{"formula": "amorphous HfO2 with 6.7 OH/nm²", "case": "reaction O-H* + Ru(tmm)(CO)3 → O-Ru(CO)3(tmm·H)* (Ru(tmm)(CO)3 = tricarbonyl(trimethylenemethane)ruthenium) at a full inhibitor layer of 3-hexyne (bound by hexyne + H* → C6H11*; 2.5 per nm²), less one molecule per cell,, lateral cell area 1.19 nm², under 10 Pa of gas", "xc": "transition-state theory on ωB97M-V//r2SCAN+rVV10", "remark": "not checked against measurements; from a constrained structure, not a true saddle; one patch of a glass that a learned potential made; the product can fall back, so it assumes a further step that takes 1 s; the true top may be higher; with estimated vibrations", "base-10 logarithm of the per-site net rate in s⁻¹ at 150 °C, assuming no competing reactions": -12.0, "base-10 logarithm of the per-site net rate in s⁻¹ at 250 °C, assuming no competing reactions": -12.4, "base-10 logarithm of the per-site net rate in s⁻¹ at 350 °C, assuming no competing reactions": -12.7}
{"formula": "amorphous SiO2 with 4.1 OH/nm²", "case": "reaction O-H* + Hf(OtBu)4 → O-Hf(OtBu)3* + tBuOH (Hf(OtBu)4 = tetrakis(tert-butoxo)hafnium) at a full inhibitor layer of butylphosphonic acid (bound by BuPO3H2 + OH* → PC4H10O3* + H2O; 3.4 per nm²), less one molecule per cell,, lateral cell area 1.45 nm², under 10 Pa of gas", "xc": "transition-state theory on rev-vdW-DF2//r2SCAN+rVV10", "remark": "not checked against measurements; from a constrained structure, not a true saddle; one patch of a glass that a learned potential made; the separated products may be too high; the slab has a lower form; with estimated vibrations", "base-10 logarithm of the per-site net rate in s⁻¹ at 150 °C, assuming no competing reactions": -23.8, "base-10 logarithm of the per-site net rate in s⁻¹ at 250 °C, assuming no competing reactions": -20.9, "base-10 logarithm of the per-site net rate in s⁻¹ at 350 °C, assuming no competing reactions": -18.8}
{"formula": "NH2/NH-terminated amorphous Si3N4 (4.3 NH2/nm², 4.3 NH/nm²)", "case": "reaction N-H* + MoCl5 → N-MoCl4* + HCl, lateral cell area 1.16 nm², under 10 Pa of gas", "xc": "transition-state theory on HSE06-D3(BJ)//r2SCAN+rVV10", "remark": "r2SCAN+rVV10 missed its lab check on sticking probabilities; includes a surface proton's move; its edge-sharing tetrahedra may be unusually reactive; one patch of a glass that a learned potential made; the adsorbed by-product has given its proton to another atom; the slab has a lower form", "base-10 logarithm of the per-site net rate in s⁻¹ at 150 °C, assuming no competing reactions": -5.7, "base-10 logarithm of the per-site net rate in s⁻¹ at 250 °C, assuming no competing reactions": -2.2, "base-10 logarithm of the per-site net rate in s⁻¹ at 350 °C, assuming no competing reactions": 0.2, "base-10 logarithm of the per-site net rate in s⁻¹ at 450 °C, assuming no competing reactions": 1.8}
{"formula": "amorphous Al2O3 with 7.2 OH per nm²", "case": "reaction SiMe3(OMe) → SiMe3* + OMe* (SiMe3(OMe) = methoxytrimethylsilane), 1.11 nm² cell, gas at 10 Pa", "xc": "transition-state theory on HSE06-D3(BJ)//r2SCAN+rVV10", "remark": "r2SCAN+rVV10 missed its lab check on sticking probabilities; one patch of a glass that a learned potential made; the product can fall back, so it assumes a further step that takes 1 s; the product is barely a minimum; the slab has a lower form; with estimated vibrations", "base-10 logarithm of the per-site net rate in s⁻¹ at 150 °C, assuming no competing reactions": -14.8, "base-10 logarithm of the per-site net rate in s⁻¹ at 250 °C, assuming no competing reactions": -14.9, "base-10 logarithm of the per-site net rate in s⁻¹ at 350 °C, assuming no competing reactions": -15.0, "base-10 logarithm of the per-site net rate in s⁻¹ at 450 °C, assuming no competing reactions": -15.0}
{"formula": "F-terminated TiN(111) (a full F monolayer on the sites of the next N layer)", "case": "reaction F* + aniline → NHPh* + HF, lateral cell area 0.93 nm², under 10 Pa of gas", "xc": "transition-state theory on optB88-vdW//r2SCAN+rVV10", "remark": "r2SCAN+rVV10 missed its lab check on sticking probabilities", "base-10 logarithm of the per-site net rate in s⁻¹ at 150 °C, assuming no competing reactions": -23.1, "base-10 logarithm of the per-site net rate in s⁻¹ at 250 °C, assuming no competing reactions": -18.9, "base-10 logarithm of the per-site net rate in s⁻¹ at 350 °C, assuming no competing reactions": -16.0, "base-10 logarithm of the per-site net rate in s⁻¹ at 450 °C, assuming no competing reactions": -13.9}
{"formula": "bare Ru(0001)", "case": "reaction Hf(NMe2)4 → Hf(NMe2)3* + NMe2* (Hf(NMe2)4 = tetrakis(dimethylamido)hafnium) at a full inhibitor layer of benzenethiol (bound by PhSH → C6H5* + S* + ½ H2; 1.9 per nm²), 1.57 nm² cell, gas at 10 Pa", "xc": "transition-state theory on optB88-vdW//r2SCAN+rVV10", "remark": "not checked against measurements; an unconfirmed saddle; the inhibitors move aside, over an unknown barrier; the product can fall back, so it assumes a further step that takes 1 s; with estimated vibrations", "base-10 logarithm of the per-site net rate in s⁻¹ at 150 °C, assuming no competing reactions": -17.2, "base-10 logarithm of the per-site net rate in s⁻¹ at 250 °C, assuming no competing reactions": -16.3, "base-10 logarithm of the per-site net rate in s⁻¹ at 350 °C, assuming no competing reactions": -16.9}
{"formula": "clean (110) facet of W", "case": "reaction SiMe3(NEt2) → C7H18NSi* + H* (by C-H scission; SiMe3(NEt2) = (diethylamino)trimethylsilane), lateral cell area 1.13 nm², under 10 Pa of gas", "xc": "transition-state theory on rev-vdW-DF2//r2SCAN+rVV10", "remark": "this method missed its lab check on sticking probabilities; assumes that the H is carried off", "base-10 logarithm of the per-site net rate in s⁻¹ at 150 °C, assuming no competing reactions": 3.9, "base-10 logarithm of the per-site net rate in s⁻¹ at 250 °C, assuming no competing reactions": 2.6, "base-10 logarithm of the per-site net rate in s⁻¹ at 350 °C, assuming no competing reactions": 1.7, "base-10 logarithm of the per-site net rate in s⁻¹ at 450 °C, assuming no competing reactions": 1.1}
{"formula": "amorphous Ta2O5 with 4.7 OH/nm²", "case": "reaction [C2H5O]* + Ru(EtCp)2 → EtCp* + [C2H5O]Ru(EtCp) (Ru(EtCp)2 = bis(ethylcyclopentadienyl)ruthenium) at a full inhibitor layer of ethanol (bound by EtOH + OH* → C2H5O* + H2O; 4.7 per nm²), lateral cell area 1.27 nm², under 10 Pa of gas", "xc": "transition-state theory on ωB97M-V//r2SCAN+rVV10", "remark": "not checked against measurements; from a constrained structure, not a true saddle; one patch of a glass that a learned potential made; the products lie above the transition state; the separated products may be too high; the slab has a lower form; with estimated vibrations", "base-10 logarithm of the per-site net rate in s⁻¹ at 150 °C, assuming no competing reactions": -28.1, "base-10 logarithm of the per-site net rate in s⁻¹ at 250 °C, assuming no competing reactions": -22.4, "base-10 logarithm of the per-site net rate in s⁻¹ at 350 °C, assuming no competing reactions": -19.0}